* cubic GaAs, Nb dopant on a Ga site, charge +1, 1 unpaired electron: r2SCAN distance from Nb to As (the 4 nearest As) 2.51 Å